Calculated properties

At the G0W0@r2SCAN, before the exciton level, thortveitite-type indium germanate [C2/m] shows a calculated fundamental gap from G0W0 without electron–hole interaction of 4.53 eV.
According to r²SCAN, Mn6CoRu [P4/mmm] has an atomic volume of 13.5 A^3/atom.